DFT results

Within r2SCAN, Ga2In2AsP3 (space group C2) is found to have an energy of mixing from InGaP2 and InGaAs2 in the I-42d structure of 3.365 meV/atom.